First-principles data

r²SCAN+U predicts that CoNiAg2F7 (space group #74) has an energy above hull of 0.0 meV/atom and a density of 5.45 g/cm³.
r²SCAN gives ZnLaGe (space group #109) an energy above hull of 16 meV/atom, a cohesive energy of 3.88 eV/atom, a states at Fermi level of 0.40 per eV per atom, an unenhanced Sommerfeld coefficient of 2.82 mJ/(mol K²) and a density of 6.63 g/cm³.
r²SCAN predicts that Cr5MnIr6 (space group Immm) has an energy above hull of 6 meV/atom.
r²SCAN gives Zn2AgV (space group #123) an energy above hull of 38 meV/atom.
r²SCAN+rVV10 predicts that Ca6NiAs2 (space group P-62m) has an energy above hull of 86 meV/atom, a cohesive energy of 3.42 eV/atom, a states at Fermi level of 0.39 per eV per atom, an unenhanced Sommerfeld coefficient of 8.28 mJ/(mol K²) and a density of 3.16 g/cm³.
r²SCAN gives FeBaN2 (space group #15) an energy above hull of 43 meV/atom.
r²SCAN gives Nb3TiC2As2 (space group #156) an energy above hull of 6 meV/atom.
r²SCAN+U gives Ni6Na5O12 (space group #1) an energy above hull of 5 meV/atom and a density of 4.71 g/cm³.
r²SCAN gives CrMnRuGe (space group I-4m2) an energy above hull of 40 meV/atom, a cohesive energy of 4.41 eV/atom, a states at Fermi level of 0.39 per eV per atom, an unenhanced Sommerfeld coefficient of 3.64 mJ/(mol K²) and a density of 8.51 g/cm³.
r²SCAN gives Zn3V12Ge (space group #47) an energy above hull of 36 meV/atom.
r²SCAN predicts that Ba5Ge2As (space group #140) has an energy above hull of 34 meV/atom and a cohesive energy of 3.44 eV/atom.
r²SCAN predicts that Ca5Ge2P (space group #140) has an energy above hull of 48 meV/atom and a cohesive energy of 3.57 eV/atom.
r²SCAN predicts that Pd9Ni2Fe (space group #123) has an energy above hull of 41 meV/atom, a states at Fermi level of 0.89 per eV per atom and an unenhanced Sommerfeld coefficient of 25.2 mJ/(mol K²).
r²SCAN predicts that CeSm5N6 (space group C2/m) has an energy above hull of 0.0 meV/atom.
r²SCAN gives In15Sn4Bi (space group P4/mmm) an energy above hull of 79 meV/atom.
r²SCAN predicts that Mn3Ta (space group #156) has an energy above hull of 27 meV/atom.